Formula; Symmetry; Functional; DOS near EF (about ±0.4 eV) [states/eV per atom]
La₂Ti₃MnB₄; C222; r2SCAN meta-GGA; 0.784
Cs₂NaNbOF₅; I4mm; DFT (PBEsol); 0.293